First-principles data

PBEsol run on BaSnHf2O6 (Pmm2), +0.8% biaxial strain in the (001) plane finished: conduction-band effective mass = 0.91 m0
r2SCAN run on PNb2VO10 (Pm, monoclinic) (remark: doubtful) finished: conduction-band effective mass = 4.43 m0
PBE+U run on Ba2SrTi3O9 (Cmmm, orthorhombic) finished: conduction-band effective mass = 0.66 m0
vdW-DF2 run on ScBN2 (Pmm2) finished: conduction-band effective mass = 0.53 m0
WC run on BiSbO4 (I41/a, tetragonal) finished: conduction-band effective mass = 0.72 m0
GFN1-xTB (tight binding) run on GeSi13 (Cm, monoclinic) (remark: doubtful) finished: conduction-band effective mass = 0.34 m0
PBEsol run on cubic AgTaO3, under biaxial strain of -2% in the (001) plane finished: conduction-band effective mass = 0.32 m0
optB86b-vdW run on Hf2N2O (Cmcm), on the lattice of Ti2N2O finished: conduction-band effective mass = 0.25 m0
optB88-vdW run on Ca2PH (P-6m2, hexagonal), external pressure of 6 GPa finished: conduction-band effective mass = 1.48 m0
r2SCAN run on K2PdC2 (P-3m1, trigonal), under biaxial strain of -1.5% in the (10-10) plane (remark: doubtful) finished: conduction-band effective mass = 0.36 m0
LAK run on ScSi2TaO8 (I-4m2, tetragonal) finished: conduction-band effective mass = 1.86 m0
PBE run on PbSnS2 (P21/c, monoclinic) (remark: doubtful: the k-points may have missed a band edge, or a crossing of bands) finished: conduction-band effective mass = 0.23 m0
r2SCAN+D3(BJ) run on ordered In0.5Ga0.5S0.125Se0.875 (Pm, monoclinic) finished: conduction-band effective mass = 0.15 m0
r2SCAN run on InGe2SbS5, two-dimensional crystal, biaxial strain ε_∥ = +1.2% finished: conduction-band effective mass = 0.30 m0
PBE run on CaSrZr2O6 (P4/mmm) finished: conduction-band effective mass = 0.52 m0
PBEsol run on MgPbZr2S6 (Pmm2, orthorhombic) (remark: doubtful) finished: conduction-band effective mass = 0.72 m0
r2SCAN+D3(BJ) run on PCl3 (R-3, rhombohedral), external pressure of 1 GPa (remark: doubtful) finished: conduction-band effective mass = 1.64 m0
LAK run on BaSr2Hf3O9 (P-3m1, trigonal) finished: conduction-band effective mass = 0.49 m0
optB88-vdW run on LiNbO2 (P63/mmc) (remark: doubtful) finished: conduction-band effective mass = 1.74 m0
r2SCAN run on Na2Mg2CS (P4mm, tetragonal) finished: conduction-band effective mass = 0.21 m0
PW91 run on InS, sheet, +1% biaxial strain in its plane (remark: doubtful) finished: conduction-band effective mass = 0.45 m0
AM05+U run on Au3PS4 (Pmn21) finished: conduction-band effective mass = 0.46 m0
PBEsol run on AgLi2CuS2 (P-6m2, hexagonal) (remark: doubtful: the gap is so narrow that the bands may be inverted) finished: conduction-band effective mass = 0.10 m0
PBE+D3(BJ) run on Mo4SSe7 (P3m1), -1.6% biaxial strain in the (0001) plane finished: conduction-band effective mass = 0.52 m0